{"compound": "reaction Ru(Me-amd)2(CO)2* → Ru(Me-amd)2(CO)* + CO* on Ru(10-15) precovered with 11.8 H per nm²", "system": "1.69 nm² cell, Me-amd: N,N'-dimethylacetamidinate", "method": "rev-vdW-DF2", "remark": "this method missed its lab check on clean surfaces' barriers; DFT didn't follow the whole path", "ΔETS relative to the clean surface (gas-phase reference for both) [eV]": 1.41}
{"compound": "the reaction N2H4* + Br* → NH2NH* + HBr* on Mo(321) precovered with 6.3 Br per nm²", "system": "1.11 nm² cell", "method": "r2SCAN+rVV10//rev-vdW-DF2", "remark": "the same calculation in rev-vdW-DF2 missed its lab check on clean surfaces' barriers; the layer rearranges into a higher form than its reference, and a lower one may exist; it binds differently on the clean surface", "ΔETS relative to the clean surface (gas-phase reference for both) [eV]": 1.08}